1. Ti3Nb3C4 (P-3m1): r2SCAN meta-GGA unit cell dimension a 3.103 Å, length of lattice vector c 15.39 Å, density 6.087 g/cm^3, average nearest-neighbor distance ⟨dNN⟩ 2.136 Å, smallest first-neighbour distance of titanium 2.078 Å, d_max from Ti to its first coordination shell 2.211 Å
2. BaFCl (P4/nmm), -1% biaxial strain in the (100) plane: DFT (PBEsol) static relative permittivity 8.7
3. Na6Sn2S7 (C2/c): DFT (PBE) (remark: doubtful: the k-points may have missed a band edge, or a crossing of bands) calculated bandgap energy 2.04 eV
4. PtTe2 (P-3m1): DFT-LDA ρλ along the c-axis 16.82 10⁻¹⁶ Ω m²
5. Ge2SbGaTe5 (P3m1): r2SCAN meta-GGA (remark: doubtful: it includes the strain energy of another functional's geometry) E_f -0.09 eV/atom
6. Bi2Se (I41/amd), uniaxial strain ε = +0.5% along [001]: PET-MAD-S 1.6 (machine-learned potential) average volume per atom 32.2 A^3/atom
7. In4GaAlP6 (Pm), -3% uniaxial strain along [100]: PET-MAD-S 1.6 (machine-learned potential) average volume per atom 23.5 A^3/atom
8. CdAl2Te4 (Fd-3m): MACE-MPA-0+D3(BJ) (machine-learned potential) G_VRH 16.47 GPa, VRH-averaged elastic modulus E 44.78 GPa, C11 63.03 GPa, C12 48.01 GPa, C44 27.66 GPa, Poisson's ratio (Voigt–Reuss–Hill average) 0.359